Calculated properties

Task: estimate the r2SCAN result for orthorhombic AgPdMg4La2 (space group Amm2).
Answer: absorptive part of the interband relative permittivity at 0.5 eV 61, absorptive part of the interband relative permittivity at 0.75 eV 47, absorptive part of the interband relative permittivity at 1 eV 32, absorptive part of the interband relative permittivity at 1.25 eV 27, absorptive part of the interband relative permittivity at 1.5 eV 32 and absorptive part of the interband relative permittivity at 2 eV 20

Task: estimate the r2SCAN result for rhombohedral Al12Ni6Sr (space group R-3m).
Answer: minimum Ni–Al interatomic distance 2.35 Å and minimum Sr–Al interatomic distance 3.28 Å

Task: estimate the r2SCAN result for tetragonal ZnAu3Mg2 (space group P4/mmm).
Answer: cell volume per atom 16.8 Å^3/atom

Task: estimate the r2SCAN result for CeTcH4 (space group Ama2).
Answer: electron effective mass along c 0.26 mₑ and electron effective mass along [100] 6.2 mₑ